Calculations on anti-PbCl2-type dirubidium telluride with HSE06 hybrid DFT yield a volume of 47.0 Å³ per atom.